DFT results

crystal	symmetry	system	method	result
cubic ZrO2	Fm-3m	at 8 GPa	rigid-ion Morse (force field)	minimum optical phonon frequency ω_min at the Γ point (imaginary modes negative) 469.0 1/cm
GaB₅N₃Sb₃	C2	P = 3 GPa	PBE+D3(BJ)	longest B–neighbour distance in the first coordination sphere 1.531 angstrom; relative change in volume ΔV/V_0 -9.077 %
ordered Al₀.₇₅Ga₀.₂₅Sb₀.₅As₀.₅	Cmm2	-	PBEsol	longest Sb–neighbour distance in the first coordination sphere 2.633 angstrom
InAl₂PAs₂	Imm2	keeping the GaAl₂PAs₂ lattice	HSE06@PBE	calculated direct band gap 2.481 eV
Rb₂PbCdF₆	P4/mmm	-	PBEsol	effective mass of electrons 0.55 m₀
MgCdZnO₃	P3m1	(11-20) plane strained biaxially by -2%	r²SCAN	average volume per atom 10 Å^3/atom
ordered Sc₀.₅Ga₀.₅N	R-3m	-	PET-OMAD-S (machine-learned potential)	elastic constant C44 77.65 GPa
Co₅Cu	P-62m	[1-100] axis strained uniaxially by +1.2%	PET-OMat-S (machine-learned potential)	average volume per atom 11 Å^3/atom